Calculated properties

Task: estimate the r2SCAN+rVV10 result for Tm₂Te₅ (Cmcm).
Answer: centre-to-centre layer separation in the crystal 21.47 Å and minimum interatomic separation between neighbouring layers 4.30 Å

Q: What does r2SCAN+rVV10 give for a (110)-oriented surface of PBr₇ (Pnma) (outermost layer a half-occupied layer of Br, subsurface a half-occupied layer of Br, Br, Br, a half-occupied layer of Br, a half-occupied layer of Br and P)?
A: The energy of filled surface states above the top of the valence band is 0.36 eV and the mean of the two principal surface stresses (tension positive) is 0.2 N/m.

Task: estimate the r2SCAN+U result for the neutral potassium vacancy in KVH₂P₂O₆ (Cmc2₁) (K-rich).
Answer: E_f 4.00 eV

Task: estimate the r²SCAN result for a (010)-oriented surface of InMgCa₃ (Cmcm) (outermost layer 2 Ca, subsurface MgIn).
Answer: mean of the two principal surface stresses (tension positive) 0.3 N/m

Q: What does r2SCAN+rVV10 give for VNiTe₄ (P2/m)?
A: The volume per atom is 24.7 Å³/atom.

Measurements on the (100) surface of HfC (Fm-3m) find a work function of 3.26 eV (single crystal, (100) face, cold field emission tip, from FN slope and energy distribution, field emission FN plot).
Q: What does r²SCAN give for a (100)-oriented surface of rock-salt HfC (Fm-3m) (outermost layer HfC, subsurface HfC)?
A: The vacuum work function is 4.16 eV.

Q: What does r2SCAN with HSE06 band edges give for a hydrogen interstitial in TaGaSrO₅ (C2/c)?
A: The E(+1/-1) - E_VBM is 4.23 eV and the E_CBM - E(+1/-1) is 0.99 eV.

Task: estimate the r2SCAN+rVV10 with HSE06 band edges result for F on Te's site in MgCd3Te4 (Amm2) (site 2b at 0.5 0 0.12, in the growth that favours it most).
Answer: charge-state +1 formation energy (E_F at the VB maximum) 0.64 eV and charge-state -1 formation energy (E_F at the VB maximum) 3.23 eV

Task: estimate the DD-RSH-CAM result for the nitrogen vacancy in Zn₂GeSiN₄ (P2₁) (site 2a at 0.44 0.87 0.39).
Answer: E(+3/+1) - E_VBM 0.76 eV, E_CBM - E(+3/+1) 4.04 eV, E(+1/0) - E_VBM 3.39 eV, E_CBM - E(+1/0) 1.41 eV, E(0/-1) - E_VBM 3.89 eV and E_CBM - E(0/-1) 0.91 eV

Q: What does r²SCAN give for a (10-10)-oriented surface of Ta₂ZnBa₃O₉ (P-3m1) (outermost layer a half-occupied layer of BaZnO, subsurface 2 O, from the bulk band edges)?
A: The ionization potential is 5.28 eV.

Task: estimate the r2SCAN+rVV10 with HSE06 band edges result for tin incorporated on the antimony sublattice in Al₂Sr₅Sb₆ (Pnma) (site 4c at 0.5 0.25 0.91).
Answer: E(0/-1) - E_VBM 0.28 eV and E_CBM - E(0/-1) 1.01 eV

Q: What does HSE give for a native oxygen interstitial in TiHf₇O₁₆ (P1) (remark: further charges may be stable)?
A: The E(+1/0) - E_VBM is 1.17 eV, the E_CBM - E(+1/0) is 3.58 eV, the E(0/-2) - E_VBM is 2.04 eV and the E_CBM - E(0/-2) is 2.70 eV.